DFT results

r2SCAN predicts that ScAl18N17 (space group P3m1, no. 156) has a contrast of the reflectance between polarisations at 555 nm of 14 points. r2SCAN gives Sc20Zr7N26 (space group R-3m) a contrast of the reflectance between polarisations at 555 nm of 0 points. r2SCAN predicts that CaHfZrN3 (space group P3m1, no. 156) has a contrast of the reflectance between polarisations at 555 nm of 11 points. r2SCAN+rVV10 predicts that La4Mg2P3S2 (space group P-3m1) has a contrast of the reflectance between polarisations at 555 nm of 2 points. r2SCAN gives Cs8Pt (space group I4/m, no. 87) a contrast of the reflectance between polarisations at 555 nm of 4 points. r2SCAN predicts that Mg3TaO2N2 (space group R-3m) has a contrast of the reflectance between polarisations at 555 nm of 15 points. r2SCAN predicts that Bi7Ga2O11 (space group Aem2, no. 39) (wavelength: 555, thickness: 200) has a contrast of the reflectance between polarisations at 555 nm of 12 points. r2SCAN+rVV10 predicts that In5GaO8 (space group F-43m, no. 216) has a contrast of the reflectance between polarisations at 555 nm of 0 points. r2SCAN predicts that Mg8Ti4O7N5 (space group C2/m, no. 12) has a contrast of the reflectance between polarisations at 555 nm of 31 points. r2SCAN predicts that Mg9GaO8 (space group P-3m1) has a contrast of the reflectance between polarisations at 555 nm of 31 points. r2SCAN predicts that Sm4TaN5 (space group C2/m, no. 12) has a contrast of the reflectance between polarisations at 555 nm of 7 points. r2SCAN predicts that CaLaC4 (space group P4/mmm, no. 123) has a contrast of the reflectance between polarisations at 555 nm of 11 points.